First-principles data

Formula; System; Method; Remark; Result
normal spinel MgAl₂O₄; Na replacing Al (NaAl); r2SCAN with HSE06 band edges + a polaron self-interaction correction; such peaks were too low in GaN; Eem (radiative e⁻ capture, initial charge -1) 3.30 eV
amorphous InGaZnO4 of low density (4.75 g/cm³); "O atom (neighbours Ga at 1.85 Å (which has 3 O), Ga at 1.88 Å (4 O), In at 2.27 Å (5 O); 2.92 Å from the defect) at an O vacancy (charge +1; the missing O was bonded to 2 Ga and 1 Zn; nearest metals Ga at 1.7 Å, Ga at 1.9 Å, Zn at 2.3 Å, Ga at 3.6 Å and In at 3.8 Å)"; LAK on r2SCAN geometries; "not checked against measurements; a learned potential made the glass; this form is never the stable one in HSE06"; "isotropic hyperfine interaction constant of the ¹⁷O nucleus -48.0 MHz; principal ¹⁷O HFCC (smallest in magnitude) -37.7 MHz; intermediate-magnitude principal value of the ¹⁷O hyperfine tensor -38.0 MHz; ¹⁷O hyperfine coupling Azz (largest-magnitude principal value) -68.2 MHz"
gaseous ZnEt2(NCMe); name: (acetonitrile)diethylzinc; r2SCAN-D4//ωB97X-D3(BJ); "not checked against measurements; the ion is at best metastable; a dipole-bound anion wouldn't show in this basis"; electron affinity (adiabatic) 0.18 eV
amorphous Si3N4 with 4.3 NH2 and 4.3 NH per nm²; etch step (*N)3Si(NH2) + HF(g) + NH3(g) → (*N)2SiF(NH2) + *NH + NH3(g) (HF breaking the Si-N back bond, with NH3 as the proton's relay), at the Si that starts bonded to N at 1.72, N at 1.75, N at 1.77 and N at 1.77 Å, whose 1.77 Å bond breaks, 1.16 nm² cell; r2SCAN+rVV10; "its edge-sharing tetrahedra may be unusually reactive; one patch of a glass that a learned potential made; one site of one small amorphous model; the surface is metastable, as it has a lower form"; "highest occupied energy level of the slab relative to vacuum after the reaction step and removal of any gaseous product -4.70 eV; E_LUMO of the reacted slab (E_vac = 0, any gas product removed) -0.81 eV; Δμ⊥ per cell (outward positive, post-step minus pre-step surface, any gas product gone) -0.14 e Å"
bare Al(111); "reaction Ru(dmbd)(CO)3 → Ru(dmbd)(CO)2* + CO* (dissociative adsorption; dmbd = 2,3-dimethylbutadiene), 1.10 nm² cell"; transition-state theory on r2SCAN+rVV10; "this method missed its lab check on barriers; a higher saddle may lie on the way"; "log10 of the rate coefficient in s⁻¹ for crossing the barrier out of the adsorbed state at 100 °C 6.2; log10 of the rate coefficient in s⁻¹ for crossing the barrier out of the adsorbed state at 200 °C 7.7; log10 of the rate coefficient in s⁻¹ for crossing the barrier out of the adsorbed state at 300 °C 8.6; log10 of the rate coefficient in s⁻¹ for crossing the barrier out of the adsorbed state at 400 °C 9.3"
wurtzite-structure Al₀.₈₃Sc₀.₁₇N with 4.17% of its cation sites occupied by Lu; fully relaxed, single Al₃₈Sc₈Lu₂N₄₈ SQS; r2SCAN+rVV10; -; "effective number of nearest neighbors of Al 4.0; mean bond length of aluminum atoms 1.902 Å; effective number of nearest neighbors of Lu 4.0; mean bond length of lutetium atoms 2.135 Å; effective number of nearest neighbors of Sc 4.0; mean bond length of scandium atoms 2.066 Å"
the reactant complex of the gas-phase abstraction Ru(PhEt)(chd) + OH → Ru(cyclo[C(CH2CH2)CHCHCHCHCH])(chd) + H2O; "doublet; PhEt: ethylbenzene, chd: 1,3-cyclohexadiene"; ωB97M-V//ωB97X-D3(BJ); not checked against measurements; relative enthalpy ΔH at 298 K (isolated reactants taken as zero) -132.4 kJ mol⁻¹
the aqueous cleavage of the Si-Si bond of SiH(OSiH3)2-SiH3 (a cluster model of silicon's native oxide) by F⁻; 3 further explicit waters, etchant at 1 mol/L, associative path; ωB97M-V/SMD//B3LYP-D4; "this method missed its lab check; B3LYP-D4 and ωB97M-V disagree, so the saddle may be misplaced"; "electronic part (gas phase) of the Gibbs activation barrier at 25 °C -102.3 kJ mol⁻¹; continuum solvation correction ΔΔG_solv to the free-energy barrier at 25 °C 75.7 kJ mol⁻¹; contribution of the zero-point energy change to the free energy of activation at 25 °C 10.9 kJ mol⁻¹; ΔH‡_thermal (25 °C, excl. ZPE) -4.8 kJ mol⁻¹; entropic contribution (−TΔS‡) to the Gibbs free energy of activation at 25 °C 69.2 kJ mol⁻¹"